Task: estimate the PET-MAD, by classical dynamics at 300 K result for BaMg2S3 (Immm) (temperature: 1200).
Answer: linear thermal expansion at 300 K in dynamics under a universal potential 16.9 10⁻⁶/K

Task: estimate the PET-MAD, by classical dynamics at 300 K result for orthorhombic beryllium silicon nitride (Pna2_1) (temperature: 2400).
Answer: linear thermal expansion at 300 K in dynamics under a universal potential 8.2 10⁻⁶/K